Simulation summary

| formula | symmetry | theory | ΔE for the lowest-energy site swap of two unlike atoms [eV] |
|---|---|---|---|
| tetragonal Bi2 Li2 Sr1 | P4/nmm, tetragonal | r²SCAN+rVV10 | 1.08 |
| orthorhombic Al5 Cu3 Sr1 | Cmcm, orthorhombic | r²SCAN | 0.52 |
| rhombohedral La2 Mg1 Ni9 | R3m, rhombohedral | r²SCAN | 0.14 |
| CoSn(BO3)2 | R-3 | r²SCAN+U | 1.73 |